Simulation summary

At the r2SCAN+rVV10 level, pseudomorphic Fe on Ag(110) shows a lower principal misfit strain (positive if stretched) (against fcc (110) at the same volume per atom) of 13.3 % and a higher principal misfit strain (positive if stretched) (against fcc (110) at the same volume per atom) of 13.4 %. According to r²SCAN, Ru-site Cu in amorphous Ru50Zr50 (average over sites) (remark: not checked against measurements; a learned potential made the glass) has a substitution energy (against bulk Cu and bulk Ru) of 0.28 eV. According to transition-state theory on r2SCAN+rVV10, the reaction Si-C + H2 → Si-H + H-C of one molecule with one Si-C bond in SiOCN glass (H atomic fraction 11%, model stoichiometry Si40O40N18C10H14) (scissile bond of 1.98 Å chosen to give a low-energy product, attacked Si center bearing 3 O and 1 C, departing C bearing 2 H and 2 Si, angled 101°, 102° and 140° from that bond) (remark: not checked against measurements; the glass is a bond-switching model; other bonds change too; may be several orders of magnitude too high; no tunnelling or back reaction) has a log10 of the rate constant in s⁻¹ (once the molecule is beside the bond, 25 °C) of -26.6 and a log10 of the rate per bond in s⁻¹ (in equilibrium with the gas at 1 bar, 25 °C) of -28.1. At the RPBE-D3//r2SCAN+rVV10 level, fluorinated α-Al2O3(0001) (15.3 bridging F/nm²) with adsorbed C2H6 (intact molecule, surface coverage 0.73 nm^-2) (remark: not checked against measurements) shows an adsorption energy (negative if bound) of -0.19 eV. According to r²SCAN, the perfect 60° dislocation in GaAs (space group F-43m) (Burgers vector 1/2⟨110⟩, line along ⟨110⟩, glide plane (111), core structure: glide set, with a 5/7 ring and a single period, dipole array with cores 20 Å apart) (remark: not checked against measurements) has a smallest bond angle (at the Ga core) of 93 degrees, a largest bond angle (at the Ga core) of 143 degrees, a lowest change in an atom's Voronoi volume from the bulk (at the Ga core) of -6.6 % and a highest change in an atom's Voronoi volume from the bulk (at the Ga core) of 16.6 %. According to HSE, gallium-doped wurtzite Al0.83Sc0.17N (50% of cation sites) (fully relaxed Ga24Al16Sc8N48 supercell, one special quasi-random structure) (remark: not checked against measurements) has a lattice constant a of 3.215 Å and a lattice constant c of 5.131 Å. At the RPBE + defect scattering theory level, a F_i center in Ni2Si (space group Pnma) (remark: not checked against measurements) shows a residual resistivity in the dilute limit (averaged over directions) of 23.5 μΩ cm per at.%. At the ωB97M-V/SMD//B3LYP-D4 level, aqueous Si–N bond cleavage by HF2⁻ at a Si(NH2)-NH corner site of the Si4(NH)6 cage model of silicon nitride (other corners H-terminated) (3 extra explicit H2O, [etchant] = 1 M, associative pathway) (remark: this method missed its lab check; the change with temperature is unreliable; ωB97M-V's Si-N barriers are far below those from measured etch rates) shows a Gibbs energy barrier at 80 °C (largest rise from the reactants or any minimum reached first) of 50.0 kJ/mol and a log10 of the Eyring rate per bond in s⁻¹ (80 °C, 1 mol/L of etchant) of 5.5. According to HSE06 on r2SCAN geometries, an O atom (bonded to 4 In; 3.00 Å from the defect) at interstitial H (charge -1; as a hydroxyl; nearest metals In at 2.6 Å, In at 2.7 Å, In at 3.0 Å, In at 3.2 Å and In at 3.2 Å) in amorphous In2O3 (remark: such values missed their lab check; a learned potential made the glass; it may ionize in a larger cell; metals trap two of the electrons, and in HSE06 such forms are almost never as stable as charge +1; includes a lasting rearrangement of the glass) has a quadrupole coupling C_Q of ¹⁷O of 2.90 MHz. According to GGA-PBEsol, Ru at the Cu(111)/N-terminated wurtzite AlN(000-1) coincidence interface (areal solute density 1/0.72 nm⁻², commensurate 13:9 surface cells, θ = 13.9°, ε(AlN) = -2.2%, -2.2%) (remark: not checked against measurements; an idealized interface, with no sites tried inside the AlN) has a segregation energy from a substitutional site in bulk Cu (negative if bound) (most stable site) of -0.23 eV. According to ωB97X-D3(BJ), the gas-phase formation of PtClF5 and AlCl2F from PtF6 and AlCl3 via ligand exchange has a reaction entropy at 298 K and 1 bar of 25.9 J/(mol K) and a zero-point contribution to the reaction enthalpy of -1.5 kJ/mol. At the r²SCAN level, an In atom (with a share of the trapped electrons; neighbours O at 2.05, 2.13, 2.26 and 2.32 Å; nearest metal In at 2.76 Å; 2.5 Å from the defect) at interstitial H (charge -1; as a hydroxyl; nearest metals In at 2.5 Å, In at 2.5 Å, In at 2.8 Å, Zn at 2.8 Å and In at 3.0 Å) in InGaZnO4 (amorphous, quench rate = 270 K/ps) (remark: a learned potential made the glass; metals trap two of the electrons, and in HSE06 such forms are almost never as stable as charge +1) shows a gain of s electrons in the atom's sphere (relative to the same atom without the defect) of 0.09. According to rev-vdW-DF2, an adlayer of SiCl on Ru/Si-terminated CsCl-type RuSi(110) (0.97 nm² cell) has a work function (9.3 per nm²) of 5.11 eV, a mean Bader charge per adsorbate (9.3 per nm²) of 0.25 e, a work function (10.3 per nm²) of 5.50 eV and a mean Bader charge per adsorbate (10.3 per nm²) of 0.18 e. At the r2SCAN+rVV10 level, a 5-layer stack of MoS2 in AbA BcB AbA BcB CbC stacking (stacking listed bottom to top, anions in uppercase) (remark: not checked against measurements) shows a mean electrostatic potential at layer 5's atoms minus layer 4's (from the bottom) of -8.6 mV and an electron transfer upward from layer 4 to layer 5 of 0.05 ×10¹² cm⁻². At the r²SCAN level, Ca on Cu's site at the top of the slip by 1/2[1-10] on (110) in Cu (space group Fm-3m) (remark: not checked against measurements) shows a segregation energy (on the site nearest the fault plane, negative if bound) of -0.615 eV. At the HSE06-D3(BJ)//r2SCAN+rVV10 level, the reaction Ru(PhEt)(Et-chd) → Ru(PhEt)* + Et-chd (Ru(PhEt)(Et-chd) = (1-ethyl-1,4-cyclohexadiene)(ethylbenzene)ruthenium) at a full inhibitor layer of (dimethylamino)trimethylsilane (bound by SiMe3(NMe2) + H* → SiC3H9* + C2H7N; 0.7 per nm²) on methylated amorphous SiO2 (a model of SiOCH), with 2.8 Si-CH3 and 1.4 OH per nm² (1.45 nm² cell) (remark: not checked against measurements; one patch of a glass that a learned potential made; the slab may have a lower form) shows a reaction energy (from the separated reactants to the separated products) of 3.11 eV. At the CCSD(T)//ωB97X-D3(BJ) level, the gas-phase dissociative electron attachment e⁻ + RhO3 → RhO2⁻ + O (remark: not checked against measurements) shows a thermochemical threshold energy at 0 K of 0.06 eV. At the r²SCAN level, an O atom (bonded to 2 In, 1 Ga and 1 Zn; to 2 In and 1 Zn without the defect; 3.60 Å from the defect) at interstitial H (charge -1; as a hydroxyl; nearest metals In at 2.3 Å, In at 2.5 Å, Zn at 2.5 Å, In at 2.6 Å and In at 2.8 Å) in amorphous InGaZnO_x (In/Ga/Zn molar ratio 4/2/3) (remark: not checked against measurements; a learned potential made the glass; metals trap two of the electrons, and in HSE06 such forms are almost never as stable as charge +1; without the cell's charged background, about 0.2 eV higher per unit of positive charge; with the core hole its sign may differ) shows an initial-state O 1s binding-energy shift (relative to its element's mean in the defect-free film) of 0.04 eV and an initial-state O 1s binding-energy shift (relative to the same atom without the defect) of 0.18 eV. According to GGA-PBEsol, Na2Au (space group I4/mcm) (structure optimized with r2SCAN) has a mean Fermi velocity of 10.7 ×10⁵ m/s. According to r2SCAN+rVV10, the reaction SiMe3Cl → C3H8ClSi* + H* (by C-H scission; SiMe3Cl = chlorotrimethylsilane) on clean ruthenium (0001) surface (lateral cell area: 1.01 nm²) (remark: this method missed its lab check on barriers) has an activation barrier (from the adsorbed state) of 0.55 eV and a transition-state energy (relative to the separated reactants) of -0.32 eV. According to r²SCAN, Ni on the Al sublattice at the Σ7 (321)[-111] symmetric tilt GB of CsCl-ordered NiAl (one antisite atom per 0.92 nm²) (remark: not checked against measurements) has a Rice-Wang change in the work of separation per antisite atom (negative if embrittling) (antisite atom at its most stable site on either fracture surface) of 0.58 eV, a change in the work of separation per area (antisite atom at its most stable site on either fracture surface) of 0.10 J/m² and a free-surface segregation energy from a substitutional site in bulk NiAl (negative if bound) (antisite atom at its most stable site on either fracture surface) of 0.06 eV. According to PBEsol on HSE06 geometries, H_i-N_O in monoclinic ZrO2 (space group P21/c) (charge -1, spin 1/2, on the O site with 3 Zr at a mean 2.09 Å, about C1 symmetry, nucleus: Zr with 6 O at 2.13 to 2.28 Å, 1 N at 2.17 Å and 1 H at 2.41 Å, with the most spin) (remark: hardly checked against measurements for such a metal; this charge is never the stable one; the orbital term is left out, and may be large; the isotropic part lacks core polarization) has an axial ⁹¹Zr hyperfine coupling b (A∥ = a + 2b) of -6.86 MHz. According to LDA, zinc-blende-type AlN alloyed with Dy at a cation fraction of 8.33% (fully relaxed Al44Dy4N48 supercell, one special quasi-random structure) (remark: not checked against measurements) has an energy relative to the wurtzite phase of 54.9 meV per formula unit. At the r2SCAN with semicore states level, an O atom (bonded to 1 In, 1 Ga and 2 Zn at 1.87 to 2.17 Å) in amorphous InGaZnO_x (In/Ga/Zn molar ratio 3/1/2) (quenched, defect-free, sample ID 1) (remark: such values missed their lab check; a learned potential made the glass) shows a quadrupole coupling C_Q of ¹⁷O of -3.10 MHz.